We ran hybrid DFT (HSE06) on a Ni dopant on a Si site in 4H-carborundum (4H polytype, charge 0, spin 1, on the hexagonal site of Si, about Cs symmetry, nucleus: C with 4 Si at 1.88 to 1.89 Å, 4.74 Å from the atom with the most spin, mean of 2 alike) and found that its A_iso(¹³C) is 4.98 MHz, its dipolar part of the ¹³C hyperfine interaction, (A∥ − A_iso)/2 is 1.14 MHz, its local spin population from Voronoi analysis is 0.018 electrons, its site-projected net spin of s character (PAW sphere) is 0.002 electrons and its local p-channel spin population (PAW-sphere projection) is 0.011 electrons.